[transition-state theory on rev-vdW-DF2//r2SCAN+rVV10] clean Si(001)-(2×1) surface, εxx = εyy = −1.5%, reaction Ga (adatom) + Si (top layer) → Ga (top layer) + Si (adatom) (an adatom's exchange into the top layer), surface cell area 2.29 nm² (remark: not checked against measurements; this method's largest rise lies between other states): decadic logarithm of the kinetic constant for passing over the barrier, k in s⁻¹, at 400 °C = 2.2, decadic logarithm of the kinetic constant for passing over the barrier, k in s⁻¹, at 600 °C = 4.7, decadic logarithm of the kinetic constant for passing over the barrier, k in s⁻¹, at 800 °C = 6.3, decadic logarithm of the kinetic constant for passing over the barrier, k in s⁻¹, at 1000 °C = 7.4
[transition-state theory on HSE06-D3(BJ)//r2SCAN+rVV10] hydroxylated hexagonal La₂O₃(0001) surface with 10.0 OH/nm², reaction O-Ta(NtBu)(NEt2)2* + H2O → O-Ta(NtBu)(NEt2)(OH)* + HNEt2 (co-reactant's ligand exchange; following O-H* + Ta(NtBu)(NEt2)3 → O-Ta(NtBu)(NEt2)2* + HNEt2; the grafted Ta is bonded to one O and one OH of the surface), surface cell area 1.20 nm² (remark: r2SCAN+rVV10 missed its lab check on barriers; the barrier may be largely the molecule's release from another site; the products lie above the transition state): base-10 logarithm of the rate constant (s⁻¹) at 100 °C, with the adsorbed state as the initial state = 9.2, base-10 logarithm of the rate constant (s⁻¹) at 200 °C, with the adsorbed state as the initial state = 10.0, base-10 logarithm of the rate constant (s⁻¹) at 300 °C, with the adsorbed state as the initial state = 10.5, base-10 logarithm of the rate constant (s⁻¹) at 400 °C, with the adsorbed state as the initial state = 10.9
[transition-state theory on HSE06-D3(BJ)//r2SCAN+rVV10] (0001)-oriented beta-Si₃N₄ with surface concentrations of 6.0 NH₂/nm2 and 6.0 NH/nm2, reaction N-Zr(C5H5)(NMe2)2* + N2H4 → N-Zr(C5H5)(NMe2)(NHNH2)* + HNMe2 (co-reactant's ligand exchange; following N-H* + ZrCp(NMe2)3 → N-Zr(C5H5)(NMe2)2* + HNMe2; the grafted Zr is bonded to one NH of the surface), 1.50 nm² surface cell (remark: r2SCAN+rVV10 missed its lab check on barriers): log_10 k(300 °C) for barrier crossing by the adsorbed reactant (k in s⁻¹) = 4.7, log_10 k(400 °C) for barrier crossing by the adsorbed reactant (k in s⁻¹) = 5.8
[transition-state theory on HSE06-D3(BJ)//r2SCAN+rVV10 with a ωB97M-V cluster correction] Si(100)-(2×1), with one H on each dimer atom, reaction Si-H* + Ti(OMe)4 → Si-Ti(OMe)3* + MeOH (ligand exchange on a hydrogen-ended surface), 1.18 nm² cell (remark: not checked against measurements): log_10 k(100 °C) for barrier crossing by the adsorbed reactant (k in s⁻¹) = -5.6, log_10 k(200 °C) for barrier crossing by the adsorbed reactant (k in s⁻¹) = -1.7, log_10 k(300 °C) for barrier crossing by the adsorbed reactant (k in s⁻¹) = 0.8, log_10 k(400 °C) for barrier crossing by the adsorbed reactant (k in s⁻¹) = 2.5
[transition-state theory on ωB97M-V//r2SCAN+rVV10 with a CCSD(T) cluster correction] α-cristobalite SiO₂(101) with 4.9 single Si-OH groups per nm², reaction O-H* + BCl3 → O-BCl2* + HCl (first ligand exchange), surface cell area 1.63 nm² (remark: r2SCAN+rVV10 missed its lab check on barriers; a lower path may exist; other bonds change too): base-10 logarithm of the rate constant (s⁻¹) at 100 °C, with the adsorbed state as the initial state = 6.9, base-10 logarithm of the rate constant (s⁻¹) at 200 °C, with the adsorbed state as the initial state = 8.0
[transition-state theory on rev-vdW-DF2//r2SCAN+rVV10] TiN(111), with a full layer of NH in the places of the next N, reaction N-H* + AlMe3 → N-AlMe2* + CH4 (first ligand exchange), 0.93 nm² cell (remark: r2SCAN+rVV10 missed its lab check on barriers): base-10 logarithm of the rate constant (s⁻¹) at 300 °C, with the adsorbed state as the initial state = 7.5, base-10 logarithm of the rate constant (s⁻¹) at 400 °C, with the adsorbed state as the initial state = 8.2
[transition-state theory on rev-vdW-DF2//r2SCAN+rVV10] unpassivated clean InN(101̄0) surface, reaction N2H4(g) → N2H3* + H* (dissociative adsorption; N2H3 goes to the In atom and H to the N atom) at two bonded surface atoms (bare In and bare N), surface cell area 1.61 nm² (remark: r2SCAN+rVV10 missed its lab check on barriers): base-10 logarithm of the rate constant (s⁻¹) at 400 °C, with the adsorbed state as the initial state = 8.7, base-10 logarithm of the rate constant (s⁻¹) at 550 °C, with the adsorbed state as the initial state = 9.6, base-10 logarithm of the rate constant (s⁻¹) at 700 °C, with the adsorbed state as the initial state = 10.2
[transition-state theory on HSE06-D3(BJ)//r2SCAN+rVV10] otherwise uncovered germanium (001) surface with 2×1 periodicity, reaction SnH2* → Sn* + H2(g) (elimination from an adsorbed fragment; the group's H leaves with one of its own H atoms) bridging the two atoms of one dimer (Ge and Ge), surface cell area 2.56 nm² (remark: not checked against measurements; the surface rearranged as it relaxed): log₁₀ of the first-order rate constant for crossing the barrier from the start of the path, in s⁻¹, at 300 °C = 5.3, log₁₀ of the first-order rate constant for crossing the barrier from the start of the path, in s⁻¹, at 400 °C = 6.5, log₁₀ of the first-order rate constant for crossing the barrier from the start of the path, in s⁻¹, at 500 °C = 7.3
[transition-state theory on HSE06-D3(BJ)//r2SCAN+rVV10] hydroxylated monoclinic-phase HfO₂(1̄11) at 2.3 terminal plus 2.3 bridging OH per nm², reaction O-H* + SnBr4 → O-SnBr3* + HBr (first ligand exchange), 1.31 nm² surface cell (remark: r2SCAN+rVV10 missed its lab check on barriers; a lower path may exist; the products lie above the transition state): lg k, k in s⁻¹, for barrier crossing from an intermediate at 100 °C = -1.7, lg k, k in s⁻¹, for barrier crossing from an intermediate at 200 °C = 1.4, lg k, k in s⁻¹, for barrier crossing from an intermediate at 300 °C = 3.4, lg k, k in s⁻¹, for barrier crossing from an intermediate at 400 °C = 4.8
[transition-state theory on HSE06-D3(BJ)//r2SCAN+rVV10] AlN (101̄0) surface, OH:Al = 1:1 and H:N = 1:1 in the top layer, OH on Al and H on N, reaction O-H* + InMe3 → O-InMe2* + CH4 (first ligand exchange), surface cell area 0.93 nm² (remark: r2SCAN+rVV10 missed its lab check on barriers): base-10 logarithm of the rate constant (s⁻¹) at 400 °C, with the adsorbed state as the initial state = 8.7
[transition-state theory on rev-vdW-DF2//r2SCAN+rVV10] pristine (110) facet of GaP, reaction AsH2C(CH3)3(g) → AsHC(CH3)3* + H* (dissociative adsorption; AsHC(CH3)3 goes to the Ga atom and H to the P atom) at two bonded surface atoms (bare Ga and bare P), 1.25 nm² surface cell (remark: r2SCAN+rVV10 missed its lab check on barriers): log_10 k(400 °C) for barrier crossing by the adsorbed reactant (k in s⁻¹) = 6.0, log_10 k(550 °C) for barrier crossing by the adsorbed reactant (k in s⁻¹) = 7.3, log_10 k(700 °C) for barrier crossing by the adsorbed reactant (k in s⁻¹) = 8.2
[transition-state theory on HSE06-D3(BJ)//r2SCAN+rVV10] otherwise adsorbate-free Ge₀.₈₇₅Sn₀.₁₂₅(001) 2×1 surface, epitaxially strained to Ge (−1.9%), reaction Cl* + H* → HCl(g) (recombinative desorption) at neighbouring atoms of two dimers in one row (Ge-Cl and Ge-H), surface cell area 2.56 nm² (remark: r2SCAN+rVV10 missed its lab check on barriers; a state with two lone dangling bonds may have a lower, spin-polarized form; one random arrangement of the alloy; the products lie above the transition state; the saddle may be that of another motion): decadic logarithm of the kinetic constant for passing over the barrier, k in s⁻¹, at 300 °C = 1.9, decadic logarithm of the kinetic constant for passing over the barrier, k in s⁻¹, at 400 °C = 3.8, decadic logarithm of the kinetic constant for passing over the barrier, k in s⁻¹, at 500 °C = 5.2
[transition-state theory on ωB97M-V//r2SCAN+rVV10] In₂O₃(111) (bixbyite, Ia-3, fluorinated surface, 3.4 F/nm²), ligand transfer F* + SiCl3(CH3) → Cl* + SiFCl2(CH3), which hands Cl to a top In atom (originally bonded to 3 O and 3 F), surface unit cell of 1.78 nm² (remark: r2SCAN+rVV10 missed its lab check on barriers; the reagent may bind far more strongly at the surface's O): base-10 logarithm of the forward rate constant in s⁻¹ at 150 °C, with the adsorbed state as the initial state = 2.2, base-10 logarithm of the forward rate constant in s⁻¹ at 250 °C, with the adsorbed state as the initial state = 3.9, base-10 logarithm of the forward rate constant in s⁻¹ at 350 °C, with the adsorbed state as the initial state = 5.1
[transition-state theory on RPBE//r2SCAN+rVV10] clean Ir(111), reaction Et* → CH2=CH2* + H* (ligand's decomposition on a metal; following C2H6 → Et* + H), surface cell area 1.02 nm²: decadic logarithm of the kinetic constant for passing over the barrier, k in s⁻¹, at 100 °C = 5.4, decadic logarithm of the kinetic constant for passing over the barrier, k in s⁻¹, at 200 °C = 6.9, decadic logarithm of the kinetic constant for passing over the barrier, k in s⁻¹, at 300 °C = 7.9, decadic logarithm of the kinetic constant for passing over the barrier, k in s⁻¹, at 400 °C = 8.7
[transition-state theory on r2SCAN+rVV10] clean Si(001) (2×1) with two atomic layers of Ge on top, reaction SiH4(g) → SiH3* + H* (dissociative adsorption) at the two atoms of one dimer (bare Ge and bare Ge), surface cell area 2.36 nm² (remark: this method missed its lab check on barriers): base-10 logarithm of the rate constant (s⁻¹) at 400 °C, with the adsorbed state as the initial state = 7.0, base-10 logarithm of the rate constant (s⁻¹) at 600 °C, with the adsorbed state as the initial state = 8.1
[transition-state theory on r2SCAN+rVV10] hydroxylated α-Al₂O₃(0001) with 15.3 bridging OH per nm², reaction O-H* + (O)2Ti(OiPr)2* → (O)3Ti(OiPr)* + iPrOH (later ligand exchange; following O-H* + Ti(OiPr)4 → O-Ti(OiPr)3* + iPrOH and then O-H* + O-Ti(OiPr)3* → (O)2Ti(OiPr)2* + iPrOH; the grafted Ti is bonded to two O and one OH of the surface), 1.37 nm² surface cell (remark: this method missed its lab check on barriers; the products lie above the transition state): decimal logarithm of the barrier-crossing rate constant in s⁻¹ from the initial state at 100 °C = 9.2, decimal logarithm of the barrier-crossing rate constant in s⁻¹ from the initial state at 200 °C = 10.0, decimal logarithm of the barrier-crossing rate constant in s⁻¹ from the initial state at 300 °C = 10.5, decimal logarithm of the barrier-crossing rate constant in s⁻¹ from the initial state at 400 °C = 10.8